LDA predicts that a (100) slab of bismuth orthoborate (BiBO3) (P2_1/c, monoclinic) (slab thickness = 12.4 Å) has an electron affinity of 2.56 eV.
DD-r²SCANH gives an Ag atom occupying a Pb lattice site (Ag_{Pb}) (site 2 of 3) in Pb3TiO5 (P2_1, monoclinic) (dopant: Ag, 16.7%) a theoretical electronic gap between occupied and empty levels of 0.000 eV.